Ag2Zn3Ga2 in C2/m, (001) surface, 6.5 Å film
functional: PBEsol
density of states within about 0.2 eV of the Fermi energy: 0.315 states/eV per atom

Sc6AgTe2 in P-62m
functional: PBEsol
density of states within about 0.2 eV of the Fermi energy: 1.111 states/eV per atom
GH: 43.22 GPa
polycrystalline Young's modulus (Hill): 109.5 GPa
C11: 136.5 GPa
C12: 61.42 GPa
C13: 50.14 GPa

AuCu5Sn6 in R-3, (11-20) surface, 3.6 Å film
functional: HSE06
density of states within about 0.2 eV of the Fermi energy: 0.470 states/eV per atom

cubic MgPtNiAl in F-43m, cubic
functional: r²SCAN+rVV10
density of states within about 0.2 eV of the Fermi energy: 0.475 states/eV per atom
mean Fermi velocity ⟨vF⟩: 6.736 10⁵ m/s

monoclinic Hf2TaSe4Te2 in C2/m, monoclinic
functional: LDA
density of states within about 0.2 eV of the Fermi energy: 0.401 states/eV per atom

tetragonal Ti4Nb4Zn (100) in I4/mmm, tetragonal, 9.4 Å thick film
functional: HSE06
density of states within about 0.2 eV of the Fermi energy: 0.826 states/eV per atom

MgIn3Sn2, (010) film, about 14 Å thick (on the ordered crystal's own axes), with Sb for the outermost Sn
functional: TM
remark: doubtful
density of states within about 0.2 eV of the Fermi energy: 0.386 states/eV per atom

trigonal NbMoCo4 (10-10) in P-3m1, trigonal, 4.0 Å thick film
functional: HSEsol
density of states within about 0.2 eV of the Fermi energy: 0.396 states/eV per atom
near-EF spin polarization: 23.24 %